Computed values

Q: What does optB88-vdW on rev-vdW-DF2 geometries give for an ordered monolayer of the thiol C11H25NS (R-SH → RS* + ½ H2, R = 11-aminoundecyl) on clean copper (111) surface (molecules packed at 3.64 per nm², 1 to a cell) (remark: not checked against measurements; without the metal adatoms that real thiolates bind)?
A: The reaction energy per molecule (from the uncoated surface and the gas, negative if favourable) is -2.46 eV.

Task: estimate the BEEF-vdW on rev-vdW-DF2 geometries result for an ordered monolayer of the silanetriol C18H40O3Si (O-H* + R-Si(OH)3 → O-Si(OH)2R* + H2O, R = octadecyl) on α-Al₂O₃(0001) (hydroxylated, 15.3 μ-OH/nm²) (molecules packed at 3.41 per nm², 2 to a cell) (remark: not checked against measurements; the silanes aren't cross-linked).
Answer: reaction energy per molecule (from the uncoated surface and the gas, negative if favourable) -1.18 eV